DFT results

HSE06+D3(BJ) predicts that W_Hf near the a-HfO2/monolayer WS2 interface (interface 1, depth 2.3 Å into a-HfO2, 6 oxygen neighbors) (remark: one site in one model; shallow levels aren't counted) has an energetically favoured defect charge q throughout the energy gap of single-layer WS2 of 2 e.